## hexagonal ScAlCO [P63mc, hexagonal], (10-10) slab
r2SCAN meta-GGA results
IP: 4.15 eV